Simulation summary

When the (110) surface of chalcopyrite CuInSe2 [I-42d] (4.2 Å film) is calculated with GGA-PBEsol, the electron affinity χ is 4.15 eV. Experiment gives CuInSe2 (chalcopyrite, I-42d) an electron affinity of 4.58 eV (300 K). We ran MACE-MPA-0+D3(BJ) (machine-learned potential) on AgP₂SbSe₆ [C2] and found that its V/N is 25.2 Å³/atom. When In4Ga2P3SbAs2 [Cm] is calculated with MACE-MPA-0 (machine-learned potential), the G_VRH is 25.49 GPa, the VRH Young's modulus is 66.63 GPa, the largest normal-mode wavenumber at the simulation cell's Brillouin-zone center is 319.0 cm-1, the formation energy referenced to the Cm phases of In₄Ga₂P₃Sb₃ and In₄Ga₂P₃As₃ is 10.62 meV per atom, the Poisson's ratio (Hill) is 0.307 and the estimated Vickers hardness (empirical correlation) is 3.849 GPa. When the (001) surface of ferrite (Fe) (t_film = 21.2 Å) is calculated with r²SCAN+rVV10, the density of electronic states g(E) within roughly 0.2 eV on either side of the Fermi level is 0.679 states/eV per atom, the spin polarization around the Fermi energy is -64.09 % and the largest single-site spin moment (m_max) is 3.158 μ_B.